Simulation summary

formula  space group  system  method  remark  result
α-cristobalite SiO2(101) with 4.9 single silanols per nm²  -  band of the Zr-N stretch of N bonded to two C and Zr (mixed with the skeletal bend at N bonded to two C and Zr; the lower in wavenumber of 2 such; one mode per cell) at the reacting site after the step O-SiMe3* + ZrCp(NMe2)3 → O-Zr(C5H5)(NMe2)2* + SiMe3(NMe2) (earlier: SiMe3(NMe2) binds at O-H and loses NMe2 as HNMe2), 1.6 nm² cell  r²SCAN+rVV10  such values missed their lab check in r2SCAN+rVV10; the product may have lower forms  harmonic frequency ω 499 1/cm; ω_harm (D in place of H) 442 1/cm
(0001) face of beta-Si₃N₄ carrying 6.0 NH₂ sites and 6.0 NH sites per nm²  -  band of the rock of NH2 bonded to Si (5 modes per cell) at the reacting site before the step Ru(dmbd)(CO)3 → Ru(dmbd)(CO)2* + CO (dmbd = 2,3-dimethylbutadiene), 1.5 nm² cell  rev-vdW-DF2  such values missed their lab check in r2SCAN+rVV10  ω_harm (intensity-weighted mean) 865 1/cm
amorphous InGaZnO₄ surface with 6.9 OH groups per nm²  -  loss peak (mostly the O-H stretch of hydrogen-bonded OH bonded to Al and In) in the infrared difference spectrum (after less before, reacting groups only, field normal to the surface, 20 cm-1 line width) of the step O-H* + O-AlCl2* → (O)2AlCl* + HCl (earlier: AlCl3 monomer binds at O-H and loses Cl as HCl), 1.2 nm² cell  r²SCAN+rVV10  such values missed their lab check in r2SCAN+rVV10; one small patch, and a learned potential made the glass; other bonds also changed, which the equation doesn't show; the product may have lower forms  harmonic frequency ω 3058 1/cm
clean Ru(0001)  -  band of the antisymmetric C-H stretch of CH3 bonded to three Ru (2 modes per cell) at the reacting site before the step Me* → CH2* + H* (earlier: Me is adsorbed alone), 1.0 nm² cell  rev-vdW-DF2  such values missed their lab check in r2SCAN+rVV10  ω_harm (intensity-weighted mean) 2754 1/cm
H-terminated Si(100)-(2×1) (one H per dimer atom)  -  band of the C-C stretch of CH3 bonded to C (the lower in wavenumber of 2 such; 2 modes per cell) at the reacting site after the step Si-H* + Ir(acac)3 → Si-Ir(acac)2* + Hacac, 1.2 nm² cell  DFT-PBEsol  the product may have lower forms  ω_harm (intensity-weighted mean) 954 1/cm
sapphire (Al₂O₃)  -  C–La defect pair (CAl–LaAl), charge -2, C1 symmetry, local vibrational mode: the highest of 2  RPBE at r²SCAN's lattice  its lab check passed, but had no case like this  harmonic frequency ω 1035 1/cm
HfO2  Pca21  Zr on Hf's site next to interstitial H, charge -1, C1 symmetry, local vibrational mode: the 3rd highest of 3  DFT-r2SCAN  -  harmonic frequency ω 1110 1/cm; harmonic vibrational frequency of the deuterated defect (H → D) 842 1/cm
Mo(110), with half a layer of O in threefold hollows (2×1)  -  band of the scissor of NH2 bonded to Mo and N (one mode per cell) at the reacting site after the step N2H4 → NHNH2* + H* (N2H4 dissociates at a bond to H), 1.1 nm² cell  DFT-PBEsol  such values missed their lab check in r2SCAN+rVV10; the product may have lower forms  harmonic frequency ω 1536 1/cm
4H-SiC  -  Mg–F defect pair (Mg_Si–Fᵢ), 4H polytype, charge 0, Cs symmetry, local vibrational mode: the 3rd highest of 6, in a phonon gap  RPBE at r²SCAN's lattice  its lab check passed, but had no case like this  harmonic frequency ω 693 1/cm
clean Ir(111)  -  band of the skeletal bend at N bonded to two C and two Ir (mixed with the skeletal bend at Ir bonded to 9 Ir and N; the 3rd highest in wavenumber of 3 such; one mode per cell) at the reacting site before the step NMe2* + H* → HNMe2 (earlier: HNMe2 dissociates at a bond to H), 1.0 nm² cell  r²SCAN+rVV10  such values missed their lab check in r2SCAN+rVV10  harmonic frequency ω 336 1/cm; ω_harm (D in place of H) 305 1/cm
Ge(111), with one H on each top Ge atom  -  band of the antisymmetric deformation of CH3 bonded to N (mixed with the umbrella of CH3 bonded to N; 12 modes per cell) at the reacting site after the step Ge-H* + Hf(NMe2)4 → Ge-Hf(NMe2)3* + HNMe2, 1.2 nm² cell  rev-vdW-DF2  the product may have lower forms  ω_harm (intensity-weighted mean) 1435 1/cm
clean Rh(111)  -  band of the antisymmetric Ti-Cl stretch of Cl bonded to Rh and Ti (one mode per cell) at the reacting site after the step TiCl4 → TiCl3* + Cl*, 1.0 nm² cell  rev-vdW-DF2  such values missed their lab check in r2SCAN+rVV10; the product may have lower forms  harmonic frequency ω 356 1/cm
cubic Y₂O₃  -  Si–H defect pair (Si_Y–Hᵢ), charge 0, C3 symmetry, local vibrational mode: the 3rd highest of 4, 2-fold degenerate  DFT-r2SCAN  its lab check passed, but had no case like this; the structure may be metastable in r2SCAN  harmonic frequency ω 797 1/cm; harmonic vibrational frequency with silicon-30 substituted for the defect's silicon-28 atom 785 1/cm
hexagonal GaN  -  Li–Mg defect pair (LiGa–MgGa), charge -1, C1 but nearly Cs symmetry, local vibrational mode: the 2nd highest of 5, in a phonon gap  DFT-r2SCAN  its lab check passed, but had no case like this; a nearby empty level may soften the modes too much  harmonic frequency ω 459 1/cm; vibrational frequency in the harmonic approximation with lithium-6 rather than lithium-7 in the defect centre 469 1/cm